First-principles data

Ca6Pt5(201) [C2/m] by r2SCAN -> γ_surf 0.69 J/m^2